Calculated properties

BiSbSeTe2 in R3m, sheet, layer count 1 by PBEsol+D3 (remark: doubtful) -> CBM depth below vacuum 4.5 eV